[DFT-PBE] tetragonal Bi3 La2 Sb1 Y2 (space group P4/mmm, no. 123), m/n superlattice, m = 1, n = 1: V/N = 34 A^3/atom
[DFT-PBE] PdRh (space group R-3m), 1 + 1 superlattice: computed VBM–CBM gap = 0.0 eV
[DFT-PBEsol] monoclinic Co2 Ir1 Pt1 Si4 (space group Pm, no. 6), m/n superlattice, m = 1, n = 1 (remark: doubtful: it includes the strain energy of another functional's geometry): ΔH_f = -0.7 eV atom⁻¹
[DFT (LDA)] orthorhombic Ni1 Pd1 Si2 (space group Pmn21, no. 31): electronic density of states near the Fermi level (within about 0.4 eV) = 0.294 states/eV per atom